DFT (PBEsol) predicts that La2Pd2Cu [Immm, #71] has an energy of formation of -0.58 eV/atom.